Calculated properties

[PBEsol] CuAl5 [P-3m1], neutral Cu-on-Al antisite (site 3 of 3), 24-atom cell: density of states N(E) averaged over approximately E_F ± 0.4 eV = 0.403 states/eV per atom
[r²SCAN+D3(BJ)] PtSeTe [P3m1], neutral Se vacancy (site 4 of 5), 45-atom cell: density of states N(E) averaged over approximately E_F ± 0.4 eV = 0.348 states/eV per atom
[r2SCAN] VMo6 [R-3m, no. 166], neutral Mo-site vacancy (v_Mo) (next to 5 Mo and 3 V), 28-atom cell: density of states N(E) averaged over approximately E_F ± 0.4 eV = 0.640 states/eV per atom
[r2SCAN] TiAl2 [P63/mmc, no. 194], Mn at the Ti position (Mn_Ti), 1 in 12: density of states N(E) averaged over approximately E_F ± 0.4 eV = 0.413 states/eV per atom, electron spin polarization in an energy window around E_F = 3.20 %, total spin magnetic moment of the cell = 2.114 μ_B, maximum site-projected spin moment = 3.847 μ_B
[r²SCAN+rVV10] MgScCo4B4 [P4/mmm, no. 123], neutral Co on the B site (Co_B) (site 2 of 2), 40-atom cell: density of states N(E) averaged over approximately E_F ± 0.4 eV = 0.479 states/eV per atom
[SCAN] kotulskite (palladium monotelluride): density of states N(E) averaged over approximately E_F ± 0.4 eV = 0.500 states/eV per atom
[PBEsol] indium(I) selenide (In2Se) [P-3m1, no. 164] (remark: doubtful): density of states N(E) averaged over approximately E_F ± 0.4 eV = 0.336 states/eV per atom
[r2SCAN] VZn2Ga [P4/mmm, no. 123], neutral Zn on the vanadium site (Zn_V), 32-atom cell: density of states N(E) averaged over approximately E_F ± 0.4 eV = 0.374 states/eV per atom
[PBEsol] YAlGe [I4/mmm], neutral Al vacancy, 30-atom cell: density of states N(E) averaged over approximately E_F ± 0.4 eV = 0.368 states/eV per atom
[r²SCAN+D3(BJ)+SOC] Hf3MoC2Si2 [P3m1, no. 156], neutral Si-site vacancy (V_Si) (next to 3 Hf and 3 Mo), 32-atom cell: density of states N(E) averaged over approximately E_F ± 0.4 eV = 0.349 states/eV per atom
[HSE06] RuW3Ni2Cu2Al8 [Fmmm]: density of states N(E) averaged over approximately E_F ± 0.4 eV = 0.371 states/eV per atom
[r2SCAN] ordered ScAs0.5Sb0.5 [P4/mmm, no. 123]: density of states N(E) averaged over approximately E_F ± 0.4 eV = 0.136 states/eV per atom